DFT results

Ag5In7Tl in Imm2 was studied in r²SCAN, where its magnetic moment equals 0.00 μB per atom.
Within r2SCAN+rVV10, CdPo in F-43m is found to have a formation energy of -0.30 eV per atom.